Computed values

r²SCAN+U gives Y2FeCrO6 (yttrium iron chromium oxide) (P2_1/c) a ΔEf of -3.0 eV atom⁻¹.
r²SCAN+rVV10 predicts that La4GeSbTe2 (P2/m) has a magnetization M of 0.0 μB per atom.
r2SCAN meta-GGA gives CuNiS2 (copper nickel sulfide) (Cmc2_1) a largest atomic magnetic moment of 0.46 Bohr magnetons, a net magnetization of 0.00 T, a modulus of the electron spin polarization P(EF) of 0.00 % and a FM stabilisation energy against the most favourable competing order of -13 meV per magnetic atom.
Boltzmann equation in r²SCAN+U predicts that LiMn2P3O10 (P2_1/m) (remark: without scattering by spins) has a ratio of κph along the most conductive direction to that along the least conductive (300 K, Boltzmann equation, r²SCAN+U) of 1.45, a minimum over directions of the lattice thermal conductivity κl at 300 K from Boltzmann transport using r2SCAN with a Hubbard U correction of 2.58 W/(m·K) and a κl,avg at T = 300 K from r²SCAN+U of 3.06 W/(m·K).
r2SCAN meta-GGA predicts that HfTa3C2 (hafnium tantalum carbide) (P-3m1) has a D_calc of 14.52 g cm⁻³, a formation energy ΔEcp relative to the most competing phases of 82 meV per atom, an E_coh of 8.22 eV atom⁻¹ and a density of states at the Fermi energy of 0.41 per eV per atom.
DFT (PBEsol) gives HoCu2In (Fm-3m) a ΔEf of -0.4 eV atom⁻¹.
r2SCAN meta-GGA predicts that L12 Cu3Ag(111) surface (Pm-3m) has an electron work function of 4.7 eV.
HSE06 hybrid DFT predicts that In2SnTe (indium tin telluride) (I-42d) has a calculated bandgap energy of 0.3 eV.